| compound | case | method | remark | result |
|---|---|---|---|---|
| gas-phase abstraction Ti(N(CH3)2)4 + CH3 → Ti(CH3NCH2)(N(CH3)2)3 + CH4 | - | ωB97X-D3(BJ) | - | first reactant's reacting C–H bond length 1.11 Å; Mayer bond order (MBO) of the reactive C–H bond in the first reactant 0.94; Hirshfeld atomic charge on titanium in reactant 1 0.51 e; Hirshfeld charge of the reaction-site C atom in the first reactant -0.06 e |
| gaseous CHCl | name: chloromethylene | ωB97X-D3(BJ) | a ground state's spin is unsure | C–H distance 1.107 Å; C–Cl distance 1.680 Å; θ_Cl-C-H 105 degrees |
| gas-phase abstraction reaction of Zn(C₂H₅)₂ with CH₃ to give Zn(CH₃CH)(C₂H₅) and CH₄ | - | ωB97X-D3(BJ) | - | first reactant's reacting C–H bond length 1.11 Å; Mayer bond order (MBO) of the reactive C–H bond in the first reactant 0.94; Hirshfeld atomic charge on zinc in reactant 1 0.48 e; Hirshfeld charge of the reaction-site C atom in the first reactant -0.26 e |
| reactant complex of the gas-phase abstraction Ru(C2H5)Cp(CO)2 + H → Ru(CH3CH)Cp(CO)2 + H2 | spin multiplicity 2 | ωB97X-D3(BJ) | - | C–H distance (bond broken in the reaction) 1.10 Å; C–H Mayer BO (bond cleaved in the reaction) 0.94; hydrogen–hydrogen distance for the bond formed by the reaction 3.11 Å; H–H Mayer bond order (bond formed in the reaction) 0.00 |
| In(CH₃)₃···H pre-reaction complex for gas-phase abstraction leading to In(CH₂)(CH₃)₂ + H₂ | spin multiplicity 2 | ωB97X-D3(BJ) | - | C–H distance (bond broken in the reaction) 1.09 Å; C–H Mayer BO (bond cleaved in the reaction) 0.96; hydrogen–hydrogen distance for the bond formed by the reaction 3.29 Å; H–H Mayer bond order (bond formed in the reaction) 0.00 |
| gas-phase abstraction Rh(EtCp)(chd) + H → Rh(cyclo[C(CHCH3)CHCHCHCH])(chd) + H2 | chd: 1,3-cyclohexadiene | ωB97X-D3(BJ) | - | first reactant's reacting C–H bond length 1.10 Å; Mayer bond order (MBO) of the reactive C–H bond in the first reactant 0.94; Hirshfeld atomic charge on rhodium in reactant 1 0.33 e; Hirshfeld charge of the reaction-site C atom in the first reactant -0.07 e |
| the gas-phase abstraction Cu(iPr-amd) + CH3 → Cu(CH3CH(CH3)NC(CH2)NCH(CH3)CH3) + CH4 | iPr-amd: N,N'-diisopropylacetamidinate | ωB97X-D3(BJ) | - | first reactant's reacting C–H bond length 1.10 Å; Mayer bond order (MBO) of the reactive C–H bond in the first reactant 0.94; Hirshfeld atomic charge on copper in reactant 1 0.36 e; Hirshfeld charge of the reaction-site C atom in the first reactant -0.11 e |
| the transition state of the gas-phase abstraction Pt(MeCp)(CH3)3 + NH2 → Pt(cyclo[C(CH2)CHCHCHCH])(CH3)3 + NH3 | doublet path | ωB97X-D3(BJ) | - | breaking C–H bond length 1.28 Å; Mayer bond order (MBO) of the C–H bond being broken 0.60; distance between the N and H atoms of the bond being made 1.32 Å; N–H Mayer bond order (forming bond) 0.47 |